MACE-MPA-0 (machine-learned potential) gives AgCuSnBi (space group P3m1, no. 156) a lowest optical phonon at the zone centre (negative if imaginary) of 69.23 cm⁻¹.